First-principles data

Formula, Space group, Functional, Result
F8 Sn1 Ti1, Amm2, r2SCAN+rVV10, cell volume per atom 12.5 Å3/atom
C1 Fe2 Pr1 Si1, Cmcm, PBE, crystallographic density Dx 6.85 g/cm^3; decomposition energy (negative if stable) 16 meV/atom; D(EF) 0.70 per eV per atom